Calculated properties

1. Q³ α-cristobalite SiO2(101) surface (4.9 SiOH nm⁻²), band of the O-H stretch of weakly hydrogen-bonded OH bonded to Si (3 modes per cell) at the reacting site after the step O-H* + SiMe3Cl → O-SiMe2Cl* + CH4, cell area 1.6 nm²: r²SCAN+rVV10 (remark: such values missed their lab check in r2SCAN+rVV10; the product may have lower forms) harmonic vibrational frequency (intensity-weighted average) 3729 1/cm, harmonic frequency of the deuterated isotopologue (D replacing H) 2717 1/cm
2. amorphous In-Ga-Zn oxide (In:Ga:Zn = 5:1:6), Zn atom (bonded to 4 O; to 5 O without the defect; 3.67 Å from the defect) at an O vacancy (charge 0; the missing O was bonded to 1 In, 1 Ga and 2 Zn; nearest metals Ga at 1.5 Å, In at 2.0 Å, Zn at 2.1 Å, Zn at 2.8 Å and Zn at 2.9 Å): LAK on r²SCAN geometries (remark: such values missed their lab check; a learned potential made the glass) electric quadrupole interaction constant C_Q(⁶⁷Zn) 18.7 MHz
3. aqueous Ge-Sn scission with F⁻ as the etching species (GeH2(OH)-SnH3 cluster for GeSn), 3 extra explicit H2O, [etchant] = 1 M, direct route, no adduct: PBE0-D3(BJ)/SMD//B3LYP-D4 (remark: this method missed its lab check) reactant-complex free energy at 25 °C, referenced to the free reactants 24.5 kJ/mol, ΔG(TS1) vs. separated reactants (Ge-F forms, Ge-Sn breaks, 25 °C) 102.9 kJ/mol, G_rel of the intermediate after bond scission and attachment of a new group to the center (25 °C, reference: separated reactants) 80.0 kJ/mol, Gibbs free energy of TS2 (Ge–O bond formation with H transfer) relative to the separated reactants at 25 °C 129.8 kJ/mol, relative free energy of the product complex (PC) at 25 °C, with the sum of the isolated reactants set to zero 64.6 kJ/mol
4. SiF3I* dissociation to SiF3* + I* on Si-terminated RhSi(011), a MnP-type structure indexed with b < a < c: optB88-vdW//rev-vdW-DF2 (remark: the same calculation in rev-vdW-DF2 missed its lab check) forward activation barrier from the adsorbed reactant 0.46 eV, E_a,app (from the gas-phase reactant) -0.07 eV
5. substitutional defect H_Se in an unsupported GaSe sheet one monolayer thick: rev-vdW-DF2 (remark: a lower bound, as the guest's own compounds aren't counted; not checked against measurements) neutral defect formation energy (Ga-rich, H from H2 gas) 1.78 eV, neutral defect formation energy (Se-rich, H from H2 gas) 2.83 eV
6. the reaction Al(acac)* → Al* + acac* on Al-terminated θ-CuAl2(001) precovered with 10.9 O per nm², 1.46 nm² cell, acac: acetylacetonate: rev-vdW-DF2 (remark: the layer has a lower arrangement that the search missed; the saddle has no imaginary mode on a rigid slab; the surface itself rearranges; counts from the reactant's rearranged layer; the top may be too high, as its layer is in a higher form than the reactant's; may include a further rebuilding of the surface; the barrier may be too low, as DFT didn't follow the whole path) Al-O separation at the saddle point for the dissociating bond 2.85 Å, net atomic Bader charges summed over the adsorbate in the transition state 0.16 e, zero-point energy correction to the forward activation energy -0.04 eV
7. gaseous AsMe2(OMe): PBE0-D3(BJ) shortest As-C bond in the coordination sphere of the central atom 1.947 Å, d_max(As-C), center to ligand 1.960 Å, d(As-O), centre to ligand 1.807 Å, intrinsic atomic orbital charge on the central As 0.80 e, Q_Bader of the central As 1.20 e
8. Se adatom on freestanding 1L-WSe2 (2H, biaxial strain ε = +2%): rev-vdW-DF2 (remark: not checked against measurements) binding energy of the free neutral atom to the sheet (positive if bound) 1.41 eV